{"formula": "uncovered (111) face of aluminum", "case": "adsorbed product of the step W(CO)5* → W(CO)4* + CO* (earlier: W(CO)6 dissociates at its bond to CO), 0.91 nm⁻² coverage", "xc": "r2SCAN on r2SCAN+rVV10 geometries", "remark": "the product may have lower forms", "work function with the adsorbate [eV]": 4.95}
{"formula": "MoCl4* → MoCl3* + Cl* on the Si-terminated tetragonal MoSi2(112) surface with 6.5 CH3/nm² preadsorbed", "case": "periodic surface cell of 1.24 square nanometres", "xc": "rev-vdW-DF2", "remark": "this method missed its lab check on clean surfaces' barriers; the layer has a lower arrangement that the search missed; the surface itself rearranges; the layer rearranges into a higher form than its reference, and a lower one may exist; may include a further rebuilding of the surface", "energy of the transition state relative to the gas-phase reactant [eV]": -0.47, "energy of the transition state less that on the clean surface, both relative to the gas [eV]": 2.17}
{"formula": "interstitial fluorine in amorphous indium gallium zinc oxide (In:Ga:Zn = 2:2:1)", "case": "site where it relaxes to a fluoride ion in the -1 charge state, d(F–In) = 2.19, 2.23, 2.46 Å, E_F = E_C, μ_F = ½E(F2)", "xc": "hybrid DFT (HSE06)", "remark": "a learned potential made the glass; not checked against measurements; one site in one model", "formation energy (charge -1) [eV]": -3.15}
{"formula": "reaction Ru(cymene)(tmm)* → Ru(tmm)* + cymene* on Ru(0001) precovered with 10.1 H per nm²", "case": "1.59 nm² cell, cymene: p-cymene, tmm: trimethylenemethane", "xc": "rev-vdW-DF2", "remark": "this method missed its lab check on clean surfaces' barriers; the search may have missed a lower arrangement of the layer; any barrier to entering the layer is left out; DFT didn't follow the whole path", "energy of the transition state relative to the gas-phase reactant [eV]": -0.30}
{"formula": "amorphous oxide of In and Ga in the atomic ratio 3:1", "case": "O atom (bonded to 1 In and 3 Ga; 3.23 Å from the defect) at interstitial H (charge +1; as a hydroxyl; nearest metals In at 2.6 Å, Ga at 2.6 Å, Ga at 2.7 Å, In at 2.9 Å and In at 2.9 Å)", "xc": "HSE06 on r2SCAN geometries", "remark": "such values missed their lab check; a learned potential made the glass; the sign means little, as η is near 1", "quadrupole coupling C_Q of ¹⁷O [MHz]": 2.19}
{"formula": "gaseous IrF2(OH)", "case": "name: difluoro(hydroxo)iridium", "xc": "G0W0@ωB97X-D3(BJ)//ωB97X-D3(BJ)", "remark": "not checked against measurements", "binding energy of occupied level 1 (counted from the highest, with levels of like energy grouped) [eV]": 10.2, "binding energy of occupied level 2 (counted from the highest, with levels of like energy grouped) [eV]": 10.4, "binding energy of occupied level 3 (counted from the highest, with levels of like energy grouped) [eV]": 10.5, "binding energy of occupied level 4 (counted from the highest, with levels of like energy grouped) [eV]": 10.9, "binding energy of occupied level 5 (counted from the highest, with levels of like energy grouped) [eV]": 11.1, "binding energy of occupied level 6 (counted from the highest, with levels of like energy grouped) [eV]": 11.3}
{"formula": "Al2O3 on In3GaZn2O8 (both amorphous)", "case": "O vacancy with added F (charge +1; 1.2 Å into the amorphous In3GaZn2O8 from the interface; nearest its centre are F at 0.0 Å, Ga at 1.9 Å and In at 2.2 Å) in a stack", "xc": "PBEsol on HSE06 geometries", "remark": "atoms' shifts narrowly missed their lab check; one small model of the interface", "initial-state O 1s binding-energy shift caused by the defect (one atom 3.4 Å from the defect's centre, the higher in value of 2 sorts there) [eV]": 0.43, "initial-state In 3d binding-energy shift caused by the defect (one atom 3.6 Å from the defect's centre) [eV]": 0.18}
{"formula": "MgZnO2 (Pmc2₁) with 3.12% Ce on the Mg site, 6.6×10²⁰ Ce atoms/cm³", "case": "ordered alloy, neutral dopants in a periodic supercell, undoped r2SCAN lattice parameters, without SOC", "xc": "DFT (r2SCAN)", "remark": "not checked against measurements", "magnetic moment per dopant [μB]": 1.01, "magnetic moment on Ce [μB]": 0.89, "magnetic moment on Ce's neighbors [μB]": -0.03}